[DFT-HSE06] hexagonal WSeTe (P63mc), two-dimensional structure, 1-layer (remark: doubtful): conduction band minimum below the vacuum level = 3.7 eV